DFT results

r2SCAN gives TaNb3C2N2 (I4/mmm) (-0.5% isotropic strain within the (001) plane) a DOS within ~0.2 eV of EF of 0.396 states/eV per atom, an energy relative to the unstrained structure of 1.362 meV atom⁻¹ and an avg. in-plane stress (+ = tension) of -4.023 GPa. LDA (VWN) predicts that Ag2AuAl (P3m1) (pressurized to 2.5 GPa) has a DOS within ~0.2 eV of EF of 0.199 states/eV per atom and an average Fermi velocity of 10.65 10⁵ m/s.